{"formula": "hexagonal antimony (Sb)", "sg": "P63/mmc, #194", "xc": "r²SCAN", "remark": "doubtful", "density of electronic states g(E) within roughly 0.2 eV on either side of the Fermi level [states/eV per atom]": 0.439, "ΔE relative to Pm-3m [meV per atom]": 117.1}
{"formula": "trigonal NbSeTe", "sg": "P-3m1, #164", "xc": "PBE+D3(BJ)", "density of electronic states g(E) within roughly 0.2 eV on either side of the Fermi level [states/eV per atom]": 0.995, "C11 [GPa]": 121.9, "C12 [GPa]": 34.42, "C13 [GPa]": 18.29, "C33 [GPa]": 60.90, "C44 [GPa]": -6.47}
{"formula": "rhombohedral Mo2Ru3", "sg": "R-3m, #166", "case": "+2% biaxial strain in the (10-10) plane", "xc": "GGA-PBE", "density of electronic states g(E) within roughly 0.2 eV on either side of the Fermi level [states/eV per atom]": 1.228, "energy difference ΔE with respect to the unstrained lattice [meV per atom]": 14.99, "direction-averaged in-plane stress σip (positive for tension) [GPa]": 8.159}
{"formula": "hexagonal RuPt", "sg": "P-6m2, #187", "case": "+3% biaxial strain in the (11-20) plane, other dimensions held", "xc": "optB88-vdW", "density of electronic states g(E) within roughly 0.2 eV on either side of the Fermi level [states/eV per atom]": 1.649, "average band velocity magnitude at EF [10⁵ m/s]": 3.182, "energy difference ΔE with respect to the unstrained lattice [meV per atom]": 47.78, "direction-averaged in-plane stress σip (positive for tension) [GPa]": 15.61}